First-principles data

We ran DD-r2SCANH with spin-orbit coupling on monoclinic CsGaTe2 in C2/c, #15 and found that its theoretical band gap E_g is 2.48 eV.
We ran r2SCAN+D4 on rhombohedral Bi2CdS4 in R-3m, #166 and found that its ΔH_f is -0.52 eV/atom.
We ran r2SCAN+rVV10 on tetragonal Rb2MgSnTe4 in I-42m, #121 (temperature: 300) and found that its r2SCAN Boltzmann-transport lattice thermal conductivity κ_l along the best-conducting direction at 300 K is 1.81 W m-1 K-1, its mean κ_lat at 300 K with no phonon–isotope scattering (r2SCAN phonon BTE) is 1.24 W m-1 K-1, its four-phonon contribution to the total scattering rate of heat-carrying phonons at 300 K (BTE, r2SCAN) is 12.0 %, its cutoff MFP giving half of the total lattice thermal conductivity at 300 K by the BTE with the r2SCAN meta-GGA is 14.4 nm, its a-axis lattice thermal conductivity at 300 K (r2SCAN, phonon BTE) is 0.91 W m-1 K-1 and its κ_L along b at 300 K (r2SCAN, phonon BTE) is 0.91 W m-1 K-1.
When SrZrTe3 in Pnma is calculated with r2SCAN+rVV10, the magnetic moment per atom is 0.00 μ_B/atom.
We ran r2SCAN meta-GGA on tetragonal inverse spinel zinc germanate and found that its magnetic moment per atom is 0.00 μ_B/atom.
When tetragonal Tl3InTe4 in I-42m, #121 (temperature: 600, bands: hse06, carriers: electrons, doping: 19) is calculated with phonons at Γ and the response to a field (r2SCAN+rVV10), the AMSET input static dielectric constant ε_0 is 33.4 and the effective polar phonon frequency in energy units is 9 meV.
When monoclinic PbNd3Sn3TaO14 in P2_1, #4 is calculated with HSE06 hybrid DFT (remark: 4f levels left out), the theoretical band gap E_g is 4.08 eV.
We ran linear response in r2SCAN on tetragonal TiVTc4 in P4/mmm, #123 (spin-orbit: if heavy) and found that its EPC constant λ (r2SCAN, SOC-corrected where applicable) is 0.51.
When monoclinic Zn2BeTe3 in Cc, #9 is calculated with HSE06 hybrid DFT, the theoretical minimum direct band gap is 2.82 eV, the theoretical band-gap energy (incl. SOC) is 2.51 eV, the mass density is 5.44 g/cm^3 and the decomposition energy ΔE_d (compound minus competing phases) is 12 meV atom⁻¹.
We ran r2SCAN meta-GGA on Sr3La2Al2O7(O2)2 in C2/c and found that its mass density is 5.48 g/cm^3, its decomposition energy ΔE_d (compound minus competing phases) is 24 meV atom⁻¹ and its energy of cohesion is 5.89 eV/atom.
We ran r2SCAN meta-GGA on tetragonal TiCu3Si2 in P4/nmm, #129 (spin-orbit: if heavy) and found that its r2SCAN resistivity of a square wire of width 8 nm at 300 K, including any spin-orbit correction is 27.4 μΩ cm.
We ran DFT (PBEsol) on tetragonal PaSn4 in P4/mmm, #123 and found that its ΔH_f is -0.26 eV/atom.